First-principles data

* tellurite (tellurium dioxide), (100) face, Te termination above O, from the bulk band edges: r2SCAN+rVV10 ionization potential 5.25 eV
* Sc2Te2.688S0.312 [Fddd, no. 70], random substitutional alloy: r2SCAN+rVV10 energy of formation -1.50 eV per atom
* L10 iron platinum [P4/mmm, no. 123], isolated La impurity: r²SCAN (remark: it replaces Fe) heat of solution at saturation 3.18 eV, change of volume 18.9 Å³ per solute atom
* hexagonal CaCuAs [P63/mmc, no. 194], arsenic-site vacancy: DD-RSH-CAM (remark: further charges may be stable) transition level above valence band (+1/0) 0.60 eV, transition level below conduction band (+1/0) 0.02 eV